First-principles data

formula	system	method	remark	Fermi contact hyperfine constant for ¹⁹F [MHz]	¹⁹F dipolar hyperfine coupling T (A∥ = A_iso + 2T) [MHz]	Voronoi spin population of the atom [electrons]
bixbyite indium oxide	F_i-F_i complex, charge -1, spin 1/2, about C1 symmetry, nucleus: F with 3 In at 2.19 to 2.26 Å and 3 O at 2.45 to 2.48 Å, part of the defect, 5.3 Å from the atom with the most spin	DD-PBE0 on HSE06 geometries	-	0.07	1.52	0.001
baddeleyite-type hafnium oxide	F_O-Al_Hf complex, charge +1, spin 1/2, on the O site with 3 Hf at a mean 2.08 Å, about C1 symmetry, nucleus: F with 2 Hf at 2.21 Å and 1 Al at 2.35 Å, part of the defect, 2.63 Å from the atom with the most spin	DD-PBE0 on HSE06 geometries	a lower, rearranged state exists	-0.96	10.0	0.003